First-principles data

With r²SCAN, we obtain for tetragonal IrAsO₄ [I4₁md] an atomic volume of 10.3 Å3/atom. With r²SCAN+rVV10, we obtain for orthorhombic ZrNAt [Pmmn] an atomic volume of 25.3 Å3/atom. Calculations on rhombohedral Ni₂TeSe [R3m] with r²SCAN yield an atomic volume of 20.2 Å3/atom. With r²SCAN, we obtain for orthorhombic NiCoMo [Imm2] an atomic volume of 12.1 Å3/atom.